Simulation summary

At the DFT (r2SCAN) level, xenotime yttrium phosphate shows a cohesion energy of 6.43 eV per atom.